Formula	Symmetry	Case	Functional	Result
hexagonal Cu4V3	P6/mmm, #191	-	r²SCAN+SOC	volume 12.6 Å^3/atom
tetragonal Al4AsS3	I4/mmm, #139	+3.6% axial strain along [001] at fixed cross-section	HSEsol	theoretical band gap 0.00 eV
PbCdSe2	P3m1	-	mTASK	theoretical E_g^dir 2.344 eV
trigonal BaMg5P4	P-3m1, #164	under uniaxial strain of +2.25% in the [1-100] direction	r2SCAN meta-GGA	minimum optical phonon frequency ω_min at the Γ point (imaginary modes negative) 69.09 cm⁻¹; direction-averaged optical dielectric constant 7.683; isotropically averaged refractive index n(λ → ∞) 2.772